Simulation summary

| crystal | symmetry | system | functional | remark | result |
|---|---|---|---|---|---|
| sinoite (N2OSi2) | - | Sn_Si | r2SCAN | - | Bader charge of the Sn atom (defect charge 0) 2.31 e; Bader charge of the Sn atom (defect charge -2) 1.42 e |
| tetragonal PbTiO3 | P4mm | Sn on Ti's site | r2SCAN | this charge state isn't settled | Bader charge of the Sn atom (defect charge +2) 2.57 e |